DFT results

- β-V₂O₅ (P2₁/m): r2SCAN volumetric mass density 3.71 g/cm³, formation energy ΔEcp relative to the most competing phases 27 meV atom⁻¹, energy of cohesion 5.81 eV atom⁻¹; vs observed: V2O5 (Pmmn): density 3.357 g/cm³, cohesive energy 5.68 eV per atom (atomization enthalpy at 298 K, from measured heats, thermochemical cycle)
- BaSbO2Cl (Cmcm): HSE06 theoretical band gap 3.98 eV
- Al1 Cl6 Na1 Rb2 (Fm3̄m): PBEsol total magnetic moment per atom 0.00 μB per atom
- H1 Na1 Se1 (P2₁/m): HSE06 theoretical minimum direct band gap 3.64 eV
- Na1 Nb1 Te2 (R3m), gap: G0W0, wavelength: 1064, thickness: 500: r2SCAN with independent particles and G0W0's gap ion-clamped dielectric constant within the independent-particle approximation (IPA) 13.44
- CsInO2 (Pna21): r2SCAN cell volume per atom 21.4 A^3/atom
- tetragonal PbSnF₄: DD-r2SCANH with spin-orbit coupling theoretical band gap 5.20 eV; vs observed: PbSnF4 (fluorite, Fm-3m): band gap 3.5 eV (quenched to room temperature)
- B1 K1 S4 Si1 (I222), temperature: 300: Boltzmann equation in PET-MAD, on a structure that the potential relaxed and DFT didn't mean phonon thermal conductivity κph at 300 K from the Peierls-Boltzmann equation with a learned interatomic potential 3.85 W/(m·K), lattice contribution to the thermal conductivity at 300 K, maximum over all directions (Boltzmann transport, machine-learnt potential) 9.87 W/(m·K), lattice thermal conductivity along the least conductive direction at 300 K (BTE, machine-learned potential) 0.79 W/(m·K), ratio of largest to smallest principal lattice thermal conductivity at 300 K from the phonon Boltzmann equation with a machine-learnt potential 12.46, isotropic average of κl at 300 K in the absence of isotopic disorder (MLFF-based Boltzmann transport calculation) 3.98 W/(m·K), average phonon broadening relative to mode frequency at 300 K from the BTE with a machine-learning force field 3.0 %
- Cu1 Rh2 Sb1 (Fm3̄m): r2SCAN+rVV10 cell volume per atom 14.5 A^3/atom
- Ir2 Li7 Pb1 (Cmmm): r2SCAN formation energy from the elements -0.23 eV atom⁻¹
- Ni3Hg2S2 (R-3m): r2SCAN formation energy from the elements -0.29 eV atom⁻¹
- Cl1 Cs3 Ge2 Pt2 (Cmcm): r2SCAN+rVV10 formation energy from the elements -0.87 eV atom⁻¹
- LiMg4Au5Ge5 (I-4), wavelength: 633, thickness: 10: PBEsol minimum plasma energy over polarizations 5.91 eV, Ep,mid/Ep,max of the three principal plasma energies 1, photon-energy span of the optically clear window above the lowest-lying plasmon mode 0.00 eV, reflectivity at 633 nm 69 %, localized surface plasmon resonance quality factor −ε1/ε2 at 633 nm 1.31, lightness L* 72
- I1 O1 Sm1 (P4/nmm), temperature: 300: r2SCAN+rVV10 lattice thermal conductivity along the most conductive direction at 300 K (dispersion-corrected r2SCAN) 9.8 W/(m·K), direction-averaged phonon thermal conductivity of the isotopically pure crystal at 300 K from the Boltzmann transport equation with r2SCAN 6.92 W/(m·K), relative weight of four-phonon processes in the scattering of heat-conducting phonons at 300 K (r2SCAN Boltzmann transport) 11 %, cutoff MFP giving half of the total lattice thermal conductivity at 300 K by the BTE with the r2SCAN meta-GGA 25.0 nm
- Al1 Au7 Cu2 O2 Pt1 (P3m1): r2SCAN cell volume per atom 14.6 A^3/atom
- V3Re4Si (Im-3m): r2SCAN total magnetic moment per atom 0.00 μB per atom
- F2 Hg1 Li2 O1 (Cmc2₁): r2SCAN cell volume per atom 13.3 A^3/atom
- Cu1 Sb1 Sr1 (P6₃/mmc), temperature: 600, bands: hse06: Boltzmann transport at a constant relaxation time (r2SCAN's bands fitted to HSE06's, with spin-orbit coupling) S (undoped, T = 600 K) 94 μV/K
- CuBe2BS4 (Pmc21): r2SCAN formation energy from the elements -0.83 eV atom⁻¹
- half-Heusler NbIrSn: r2SCAN formation energy from the elements -0.65 eV atom⁻¹
- ordered Mg₀.₅Cd₀.₅S (P3m1): HSE06 cell volume per atom 24.1 A^3/atom
- RhAsS (Pca21): HSE06 theoretical band gap 1.90 eV; vs observed: RhAsS (phase not stated): band gap 1.2 eV
- O9 V2 Zr2 (Cmce): r2SCAN cell volume per atom 14.7 A^3/atom
- Al1 F3 (P6/mmm): HSE06, on the structure from r2SCAN+rVV10 optical dielectric constant ε∞ calculated with HSE06 1.76